{"compound": "LaCoBC", "space_group": "No. 9", "method": "MACE-MPA-0 (machine-learned potential)", "volume [Å³ per atom]": 14.0}
{"compound": "(100) D022 NbAl3 surface", "system": "9.6 Å film", "method": "vdW-DF-cx", "near-Fermi-level density of states (DOS, window half-width ≈ 0.2 eV) [states/eV per atom]": 0.452}
{"compound": "(100) SnHg3Se4 surface", "space_group": "No. 121", "system": "15.7 Å film", "method": "hybrid DFT (HSE06)", "ionisation energy [eV]": 4.91}
{"compound": "TiNiAl6", "space_group": "No. 12", "method": "DFT (PBEsol)", "volume [Å³ per atom]": 14.8}
{"compound": "(010) Ba2SbSnP surface", "space_group": "No. 11", "system": "6.9 Å film", "method": "hybrid DFT (HSE06)", "CBM depth below vacuum [eV]": 2.42}
{"compound": "Nb2Ru", "space_group": "No. 164", "method": "DFT (r2SCAN)", "volume [Å³ per atom]": 16.4}
{"compound": "ordered Ga0.2Al0.8Sb", "space_group": "No. 82", "system": "neutral Ga-on-Al antisite (GaAl), 30-atom cell, from the pure elements", "method": "PET-OMat-S (machine-learned potential)", "formation energy E_f [eV]": 0.02}
{"compound": "CdAs2", "space_group": "No. 98", "system": "Ca-for-Cd substitution (CaCd), 1 in 16", "method": "rMS-RPBEl", "remark": "doubtful: it includes the strain energy of another functional's geometry", "substitution energy [eV]": -1.66}
{"compound": "(110) MoCoGa surface", "space_group": "No. 216", "system": "9.8 Å film", "method": "WC", "E_vac − EF [eV]": 4.50}
{"compound": "(110) CaPb surface", "space_group": "No. 123", "system": "10.1 Å film", "method": "PET-OMAD-S (machine-learned potential)", "surface energy γ [J/m2]": 0.43}
{"compound": "Al3B2As5", "space_group": "No. 8", "system": "neutral missing As atom (VAs) (next to 1 B), 30-atom cell", "method": "DFT-LDA", "calculated HOMO-LUMO energy gap ΔEHL [eV]": 0.000}
{"compound": "Rb2CdZn2S4", "space_group": "C2/m", "system": "(010) surface, 7.7 Å film", "method": "DFT (PBEsol)", "ionisation energy [eV]": 4.79}
{"compound": "3C-SiC", "space_group": "F-43m", "system": "Fe substituting for Si, 1 in 27", "method": "hybrid DFT (HSE06)", "substitution energy [eV]": 4.15}
{"compound": "V6Mo", "system": "(100) film, about 9 Å thick ({332} on the underlying cubic axes), with Ti for the outermost V", "method": "BEEF-vdW", "E_vac − EF [eV]": 3.62}
{"compound": "CaMg3C6", "space_group": "Pm", "method": "TASK", "average electron effective mass [m₀]": 0.59}
{"compound": "Nb6Ni7", "system": "(10-11) film, about 8 Å thick, with Ti for the outermost Nb", "method": "BEEF-vdW", "near-Fermi-level density of states (DOS, window half-width ≈ 0.2 eV) [states/eV per atom]": 1.249}
{"compound": "(001) PtPd3Ag2 surface", "space_group": "No. 11", "system": "8.4 Å film", "method": "DFT (r2SCAN)", "near-Fermi-level density of states (DOS, window half-width ≈ 0.2 eV) [states/eV per atom]": 1.040}
{"compound": "(10-10) PdPtSb2 surface", "space_group": "No. 164", "system": "3.6 Å film", "method": "r2SCAN+SOC", "E_vac − EF [eV]": 5.17}
{"compound": "(010) BaScAuSe3 surface", "space_group": "No. 11", "system": "6.1 Å film", "method": "DFT-LDA", "ionisation energy [eV]": 4.73}
{"compound": "RhAsTe", "space_group": "P213", "method": "SCAN0", "volume [Å³ per atom]": 19.1}
{"compound": "Co2Ni3Ru3Ge2Si6", "space_group": "No. 1", "method": "hybrid DFT (HSE06)", "remark": "doubtful: it includes the strain energy of another functional's geometry", "ΔHf [eV/atom]": -0.50}
{"compound": "(111) RhNi3 surface", "space_group": "No. 221", "system": "4.1 Å film", "method": "PBEsol+SOC", "surface energy γ [J/m2]": 2.17}
{"compound": "SrSiO3", "space_group": "Pm-3m", "system": "Ir substituting for Si, 1 in 8", "method": "hybrid DFT (HSE06)", "remark": "doubtful: the run may have ended in a false, metastable or unconverged electronic or spin state", "calculated HOMO-LUMO energy gap ΔEHL [eV]": 1.234}
{"compound": "Ca3Zn2Ge4", "space_group": "No. 12", "method": "DFT (PBEsol)", "volume [Å³ per atom]": 20.6}